r2SCAN with semicore states run on amorphous InGaZnO_x (In/Ga/Zn molar ratio 5/1/6), In atom (bonded to 5 O at 2.06 to 2.38 Å), non-defective cell, melt-quench realization 7 (remark: such values missed their lab check, which had only other elements; a learned potential made the glass; the sign means little, as η is near 1) finished: C_Q(¹¹⁵In) = 318 MHz
LAK on r2SCAN geometries run on amorphous InGaZnO_x (In/Ga/Zn molar ratio 3/2/1), In atom (bonded to 5 O; 3.85 Å from the defect) at interstitial H (charge -1; as H on metal; nearest metals Zn at 1.8 Å, In at 1.8 Å, In at 2.7 Å, Zn at 3.3 Å and Zn at 3.3 Å) (remark: such values missed their lab check, which had only other elements; a learned potential made the glass; usually not the lowest form at this charge) finished: C_Q(¹¹⁵In) = 235 MHz